[LDA] tetragonal (P42/nmc) phase of Hf0.5Zr0.5O2 doped with Al on 6.25% of cation sites, with 1.56% of the O sites vacant for charge compensation, clamped to the polar phase's (111) plane at -1% biaxial strain, in its own lowest orientation, one quasi-random Hf15Zr15Al2O63 cell (remark: not checked against measurements; the tetragonal cell is distorted, and is tetragonal only on average): minimum pseudocubic lattice parameter = 5.005 Å, intermediate-length cell edge in the pseudocubic setting = 5.025 Å, long-axis lattice parameter of the pseudocubic cell = 5.113 Å
[ωB97M-V//r²SCAN+rVV10] InMe3 adsorbed on fluorinated monoclinic ZrO2(-111), with 18.0 F per nm², coverage 0.75 per nm², intact (remark: not checked against measurements; partly dissociated, with a bond stretched by over 18%; the surface is metastable, as it has a lower form; at best metastable, as a reacted form is lower in r2SCAN+rVV10; a bond of the surface opens): binding energy to the surface (negative if bound) = -0.75 eV